{"formula": "AgSnBi", "sg": "F4̄3m", "case": "Ca substituting for Ag, sublattice concentration 1/8", "xc": "GGA-PBEsol", "electronic density of states near the Fermi level (within about 0.4 eV) [states/eV per atom]": 0.390}
{"formula": "Gd₂SnS₅", "sg": "Pbam", "case": "Ca substituting for Gd, sublattice concentration 1/8", "xc": "r²SCAN", "substitution energy E_sub [eV]": 1.61}
{"formula": "TiS", "sg": "P63/mmc", "case": "Se substituting for S, 12.5% Se", "xc": "DFT-LDA", "electronic density of states near the Fermi level (within about 0.4 eV) [states/eV per atom]": 0.556}
{"formula": "dititanium carbide", "sg": "I4₁/amd", "case": "Ga substituting for Ti, sublattice concentration 1/16", "xc": "r²SCAN", "electronic density of states near the Fermi level (within about 0.4 eV) [states/eV per atom]": 0.545}